orthorhombic ZrS<sub>2</sub> (zirconium disulphide) (space group Pca2<sub>1</sub>) (uniaxial strain ∥ [100]: -0.75%) was studied in GFN1-xTB (tight binding), where its volume equals 20.3 Å³/atom.